Computed values

We ran HSE06 on InAsO4 (I-4) and found that its calculated band gap is 4.64 eV.

We ran DD-r2SCANH with spin-orbit coupling on bismuth indium oxide (BiInO3) (R3c, #161) and found that its calculated band gap is 4.36 eV.

We ran HSE06 on Al3AsSe3 (Cm, #8) and found that its calculated band gap is 1.98 eV.

When NHF6 (R3m) is calculated with HSE06, the calculated band gap is 5.83 eV.

We ran PBE0 on Mg2O6TeZn (P-1, #2) and found that its calculated band gap is 5.11 eV.

When alpha-AlF3 is calculated with r2SCAN, the calculated band gap is 9.00 eV. Experiment gives it a band gap of 11.0 eV (approximate value).

When lanthanum indium oxide (La3InO6) (Cmc21, #36) is calculated with HSE06, the calculated band gap is 4.28 eV.

When sodium rhodium sulfide (NaRhS2) (R-3m, #166) is calculated with HSE06, the calculated band gap is 2.09 eV.

When Ca2Sn intermetallic (Pnma, #62) is calculated with HSE06, the calculated band gap is 0.39 eV. As measured, it has a band gap of 0.9 eV (298 K, from conductivity slope or optical absorption edge, not stated which).

We ran HSE06 on calcium magnesium tin oxide (CaMgSn2O6) (R3, #146) and found that its calculated band gap is 4.46 eV.

When lanthanum palladium silicide (LaPdSi3) (Cmmm, #65) is calculated with r2SCAN+rVV10, the calculated band gap is 0.00 eV. In experiments on LaPdSi3 (BaNiSn3 type, I4mm), the band gap is 0 eV (a metal, no gap).

When F2HKZn (P4/mmm, #123) is calculated with r2SCAN, the calculated band gap is 2.29 eV.

We ran DD-r2SCANH with spin-orbit coupling on thallium fluoride (TlF) (Pmmn, #59) and found that its calculated band gap is 3.19 eV.

We ran r2SCAN+rVV10 on K5BaH2 (P-3m1) and found that its calculated band gap is 0.00 eV.

We ran HSE06 on GeNb2O6 (Cc, #9) and found that its calculated band gap is 2.69 eV.

When nickel palladium gallium germanide (NiPd4GaGe2) (I4/mcm, #140) (NM calculation) is calculated with r2SCAN, the calculated band gap is 0.00 eV.